Calculated properties

With a learned potential (on structures that it relaxed and DFT didn't), we obtain for cubic SrGeO3 (ion: H, by: interstitial, directions: 3) a 3D migration barrier of interstitial H (machine-learning potential) of 0.36 eV. Calculations on orthorhombic NaTaO3 (space group Pnma) (ion: H, by: interstitial, directions: 3) with a learned potential (on structures that it relaxed and DFT didn't) yield a 3D migration barrier of interstitial H (machine-learning potential) of 0.80 eV. With a learned potential (on structures that it relaxed and DFT didn't), we obtain for zircon-type ScPO4 (space group I4_1/amd, no. 141) (ion: H, by: interstitial, directions: 3) a 3D migration barrier of interstitial H (machine-learning potential) of 0.64 eV. With a learned potential (on structures that it relaxed and DFT didn't), we obtain for MoO(PO4) (space group P4/n, no. 85) (ion: H, by: interstitial, directions: 3) a 3D migration barrier of interstitial H (machine-learning potential) of 0.24 eV. With a learned potential (on structures that it relaxed and DFT didn't), we obtain for Mg3FeO4 (space group Pm-3m, no. 221) (ion: H, by: interstitial, directions: 3) a 3D migration barrier of interstitial H (machine-learning potential) of 0.43 eV. With a learned potential (on structures that it relaxed and DFT didn't), we obtain for V2O5 (space group Pnma, no. 62) (ion: H, by: interstitial, directions: 3) a 3D migration barrier of interstitial H (machine-learning potential) of 0.89 eV. With a learned potential (on structures that it relaxed and DFT didn't), we obtain for DyAlO3 perovskite (ion: H, by: interstitial, directions: 3) a 3D migration barrier of interstitial H (machine-learning potential) of 0.65 eV.